First-principles data

1. reaction Co(CH2CHCH2)(CO)3(g) + SiH2Cl2(g) → Co(SiHCl2)(CO)3(g) + CH3CHCH2(g): ωB97X-D3(BJ) Co-Si distance (new bond in the first product) 2.16 Å, Co-Si Mayer bond order (new bond in the first product) 0.91, Hirshfeld charge on the Co in the first product -0.11 e, H-C distance (new bond in the second product) 1.10 Å, H-C Mayer bond order (new bond in the second product) 0.96